First-principles data

Formula, Symmetry, System, Theory, Remark, Result
hexagonal calcium telluride (CaTe), P63/mmc, +1.5% strain applied along the [1-100] axis, PBEsol, -, strain energy 1.095 meV atom⁻¹; σ_uniaxial (tensile > 0) 0.772 GPa
triclinic W3Te2S4, P1, -, HSE06, doubtful: it includes the strain energy of another functional's geometry, mixing energy relative to WS2 and WTe2 in the R3m structure 9.434 meV atom⁻¹